Simulation summary

crystal, method, magnetic moment [μB/atom]
rock-salt BaO, HSE06, 0.00